compound & symmetry & system & method & O K-edge energy at the first inflection point (full core hole) [eV] & position of the lowest-energy peak in the oxygen K-edge X-ray absorption spectrum calculated with a full 1s core hole [eV] & absorption cross-section at the first O K-edge peak with a full core hole [Mb] & energy of the strongest O K-edge peak (full core hole) [eV] \\
\hline
Cu$_{3}$VO$_{4}$ (copper(I) vanadate) & I$\bar{4}$2m, No. 121 & element: O, hole: whole & r²SCAN, with a whole hole & 531.0 & 531.5 & 0.840 & 532.7 \\
BOF (boron oxyfluoride) & Pnma, No. 62 & element: O, hole: whole & r²SCAN, with a whole hole & 536.0 & 536.5 & 1.322 & 544.5 \\
BiNOF6 & P-1 & element: O, hole: whole & r²SCAN, with a whole hole & 534.9 & 535.3 & 7.222 & 535.3 \\